Si on B's site beside an adatom of H in free-standing monolayer h-BN; HSE06 (remark: such sites, shapes and spins missed their lab check); d<sub>NN</sub>(Si–H), q = 0: 1.48 Å; Bader charge of Si for the defect in charge state 0: 3.11 e; d<sub>NN</sub>(H–Si), q = 0: 1.48 Å; Bader charge of H for the defect in charge state 0: -0.71 e